Calculated properties

| compound | symmetry | system | method | result |
|---|---|---|---|---|
| MgY₂Rh₂ | Immm, no. 71 | under 6 GPa pressure | DFT-HSE06 | lowest optical phonon at the zone centre (negative if imaginary) 112.6 cm⁻¹ |
| CuBC₄N₄ | P4̄3m, no. 215 | (111)-plane biaxial strain: +2.4%, cell clamped out of plane | N12 | lowest optical phonon at the zone centre (negative if imaginary) 109.3 cm⁻¹; mean electronic relative permittivity 2.834; long-wavelength refractive index (mean over directions) 1.683; birefringence (extraordinary less ordinary index) -0.006 |
| TaRu₃Si₂ | P4/mmm, no. 123 | - | PET-OMat-S (machine-learned potential) | lowest optical phonon at the zone centre (negative if imaginary) 48.89 cm⁻¹ |
| β-InSe | - | - | r2SCAN+D3(BJ) | lowest optical phonon at the zone centre (negative if imaginary) 16.85 cm⁻¹ |
| BaTlO6I | P312 | - | DFT-r2SCAN | lowest optical phonon at the zone centre (negative if imaginary) 60.68 cm⁻¹; mean electronic relative permittivity 3.521; long-wavelength refractive index (mean over directions) 1.876 |
| GaScIn₂N₄ | Cm, no. 8 | - | DFT-PBEsol | lowest optical phonon at the zone centre (negative if imaginary) 102.2 cm⁻¹; mean electronic relative permittivity 9.585; long-wavelength refractive index (mean over directions) 3.096 |
| SnWS₂Te₂ | P3m1, no. 156 | - | rVV10 | lowest optical phonon at the zone centre (negative if imaginary) 13.79 cm⁻¹ |
| SrCaHgP2 | Cmc21 | - | DFT-PBEsol | lowest optical phonon at the zone centre (negative if imaginary) 55.43 cm⁻¹; mean lattice thermal conductivity at 300 K 1.821 W/(m K); mean lattice thermal conductivity at 300 K with a single isotope of each element 1.828 W/(m K) |